{"formula": "Pm-3m SrTiO3(110) on Fddd Sc2Se3(001)", "xc": "r2SCAN+rVV10", "separation work [J/m²]": 1.32, "smallest cross-interface atomic separation [Å]": 1.91, "interface dipole potential [eV]": -0.0198}
{"formula": "orthorhombic Pd₂B (010)/orthorhombic Ba₅Sb₄ (100) junction", "xc": "r2SCAN+rVV10", "remark": "this method failed a lab check: work of separation", "separation work [J/m²]": 1.64}